First-principles data

amorphous SiOCN containing 11 atomic percent hydrogen (modeled as Si40O40N18C10H14), reaction Si-O + CH3OH → Si-OCH3 + H-O of one molecule with one Si-O bond, at the TS for a typical Si–O bond with length 1.62 Å and Si–O–Si angle 130°, attacked Si having 2 O and 2 N neighbors, leaving O having 2 Si; r2SCAN+rVV10 (remark: the glass is a bond-switching model); net atomic charge on the attacked Si (Bader) 3.16 e; Bader charge on the leaving O atom -1.51 e; Bader charge of the molecule-derived O -1.36 e; Bader charge on the transferred H atom 0.65 e